Relaxed structures from a DFT study of (benzene)(1,3-cyclohexadiene)ruthenium adsorbed on Si(100)-(2×1), with one H on each dimer atom

They can include metastable forms and reference structures, such as a clean host or a free molecule. Learned potentials proposed many of the starting structures, and made any amorphous part.

A slab (C12H38RuSi56), relaxed in r2SCAN+rVV10 with the first 32 atoms held:
107
Lattice="10.8715 0 0 0 10.8715 0 0 0 31" pbc="T T F"
H 0.806 0.806 5.006
H 6.239 0.804 5
H 1.912 1.912 5.006
H 7.35 1.914 5
H 3.524 3.524 5.006
H 8.957 3.522 5
H 4.63 4.63 5.006
H 10.068 4.632 5
H 0.804 6.239 5
H 6.242 6.242 5.006
H 7.348 7.348 5.006
H 1.914 7.35 5
H 3.522 8.957 5
H 8.959 8.959 5.006
H 4.632 10.068 5
H 10.066 10.066 5.006
Si 0 0 5.928
Si 5.436 0 5.928
Si 2.718 2.718 5.928
Si 8.154 2.718 5.928
Si 0 5.436 5.928
Si 5.436 5.436 5.928
Si 2.718 8.154 5.928
Si 8.154 8.154 5.928
Si 4.077 1.359 7.287
Si 9.513 1.359 7.287
Si 1.359 4.077 7.287
Si 6.795 4.077 7.287
Si 4.077 6.795 7.287
Si 9.513 6.795 7.287
Si 1.359 9.513 7.287
Si 6.795 9.513 7.287
Si 8.132 0.02 8.641
Si 5.456 2.696 8.64
Si 10.855 2.744 8.641
Si 8.179 5.417 8.646
Si 2.691 5.46 8.646
Si 0.026 8.126 8.647
Si 5.41 8.178 8.64
Si 2.74 10.846 8.649
Si 1.365 1.369 9.922
Si 4.072 4.076 9.915
Si 6.789 6.799 9.916
Si 9.514 9.508 9.916
Si 6.791 1.355 10.071
Si 9.541 4.096 10.08
Si 1.36 6.794 10.099
Si 4.06 9.488 10.087
Si 0.004 0 11.222
Si 5.417 5.446 11.224
Si 8.153 8.151 11.235
Si 2.721 2.73 11.252
Si 8.173 2.729 11.434
Si 0.025 5.438 11.527
Si 2.722 8.12 11.524
Si 5.421 10.855 11.455
Si 9.58 1.298 12.684
Si 4.011 1.416 12.707
Si 6.749 4.163 12.65
Si 6.838 9.428 12.703
Si 1.273 9.593 12.732
Si 1.486 4.012 12.79
Si 4.117 6.626 12.787
Si 9.441 6.892 12.752
Si 2.207 0.515 13.941
Si 0.488 2.208 13.924
Si 5.029 3.174 13.873
Si 7.63 5.94 13.92
Si 5.918 7.634 13.927
Si 10.3 8.748 13.94
Si 8.598 10.42 13.895
Si 3.293 4.814 14.175
H 1.963 7.087 14.723
H 0.11 5.379 14.979
H 5.589 2.714 15.181
H 2.576 0.14 15.344
H 0.063 2.558 15.315
H 7.966 5.52 15.316
H 5.577 8.013 15.335
H 8.232 10.806 15.292
H 10.597 8.51 15.378
H 3.929 5.762 15.614
C 1.606 6.779 15.701
C 0.466 5.938 15.839
H 3.85 2.467 16.311
Ru 2.714 5.097 16.477
H 2.927 8.082 16.824
C 2.048 7.451 16.873
C 3.554 3.203 17.044
H 5.372 4.336 17.004
H 9.582 5.484 16.985
C 10.509 6.045 16.962
H 1.461 2.607 17.096
C 2.219 3.246 17.535
C 4.403 4.258 17.49
C 10.865 6.852 18.03
C 1.236 7.487 18.01
C 1.907 4.287 18.423
H 0.864 4.461 18.66
C 4.349 4.754 18.912
H 4.766 5.764 18.948
H 10.218 6.948 18.892
H 1.562 8.066 18.867
H 5.002 4.132 19.538
C 2.908 4.743 19.461
H 2.627 5.735 19.82
H 2.841 4.074 20.328
